Simulation summary

LiCaGaN2(010) slab in No. 14, LiN termination above CaGaN, from the bulk band edges / HSE06 / electron affinity 0.24 eV
gadolinium orthovanadate(101) slab in No. 88, Gd termination above O, from the bulk band edges / r2SCAN / electron affinity 2.79 eV
AgMnInTe3(010) slab in No. 8, AgMnInTe3 termination above AgMnInTe3, from the bulk band edges / r2SCAN+rVV10 / electron affinity 4.30 eV
skutterudite Co2Ge3S3(10-11) slab, Ge2S2 termination above GeS2, from the bulk band edges / r2SCAN / electron affinity 4.24 eV
MnInAlTe4(100) slab in No. 82, half a plane of Te termination above MnInAl, from the bulk band edges / r2SCAN+rVV10 / electron affinity 4.65 eV
trithorium tetranitride(01-15) slab in No. 166, N termination above ThN, from the bulk band edges / HSE06 / electron affinity 1.41 eV
Cu2Mg7O9(1-21) slab in No. 2, 2 O termination above Cu2Mg7O5, from the bulk band edges / HSE06 / electron affinity 2.11 eV
sodium orthothioborate(10-1) slab in No. 15, Na termination above S, from the bulk band edges / r2SCAN / electron affinity 1.95 eV